With r2SCAN meta-GGA, we obtain for WMn$_2$P$_{12}$ (C2/c) a field gradient Vzz (W) of -11.8 ×10²¹ V/m², a field gradient's asymmetry (W) of 0.13, a field gradient Vzz (Mn) of -5.32 ×10²¹ V/m², a field gradient's asymmetry (Mn) of 0.86, a quadrupole coupling size (Mn) of 42.5 MHz and a highest NQR line (Mn) of 11.5 MHz. With r2SCAN+rVV10, we obtain for KCuSe (Cmcm) a field gradient Vzz (K) of 1.29 ×10²¹ V/m², a field gradient's asymmetry (K) of 0.06, a quadrupole coupling size (K) of 1.88 MHz, a highest NQR line (K) of 0.940 MHz, a field gradient Vzz (Cu) of -8.14 ×10²¹ V/m² and a field gradient's asymmetry (Cu) of 0.09. Calculations on Ba$_2$CuGeSi$_2$ (Fmmm) with r2SCAN meta-GGA yield a field gradient Vzz (Cu) of 6.97 ×10²¹ V/m², a field gradient's asymmetry (Cu) of 0.30, a quadrupole coupling size (Cu) of 37.1 MHz, a highest NQR line (Cu) of 18.8 MHz, a field gradient Vzz (Ge) of 5.64 ×10²¹ V/m² and a field gradient's asymmetry (Ge) of 0.24. With r2SCAN+rVV10, we obtain for Rb3NdBi2S6 (C2/m) a field gradient Vzz (Bi) of -0.97 ×10²¹ V/m², a field gradient's asymmetry (Bi) of 0.08, a quadrupole coupling size (Bi) of 9.95 MHz and a highest NQR line (Bi) of 1.66 MHz. With r2SCAN meta-GGA, we obtain for Rh$_2$VGe (I4/mmm) a field gradient Vzz (Ge) of 1.59 ×10²¹ V/m², a field gradient's asymmetry (Ge) of 0.81, a quadrupole coupling size (Ge) of 7.53 MHz and a highest NQR line (Ge) of 1.18 MHz. Calculations on CaLa$_2$Cu$_2$O$_7$ (I4/mmm) with r2SCAN meta-GGA yield a field gradient Vzz (Ca) of 1.23 ×10²¹ V/m², a field gradient's asymmetry (Ca) of 0.00, a quadrupole coupling size (Ca) of 1.21 MHz, a highest NQR line (Ca) of 0.260 MHz, a field gradient Vzz (La) of -12.4 ×10²¹ V/m² and a field gradient's asymmetry (La) of 0.00. With r2SCAN+rVV10, we obtain for Na3Sc3TiTe8 (R-3m) a field gradient Vzz (Na) of -0.143 ×10²¹ V/m², a field gradient's asymmetry (Na) of 0.10, a quadrupole coupling size (Na) of 0.359 MHz, a highest NQR line (Na) of 0.180 MHz, a field gradient Vzz (Sc) of -0.68 ×10²¹ V/m² and a field gradient's asymmetry (Sc) of 0.11. With r2SCAN meta-GGA, we obtain for Ca2Pt2Al3 (C2/m) a field gradient Vzz (Ca) of -3.99 ×10²¹ V/m², a field gradient's asymmetry (Ca) of 0.44, a quadrupole coupling size (Ca) of 3.94 MHz and a highest NQR line (Ca) of 0.827 MHz.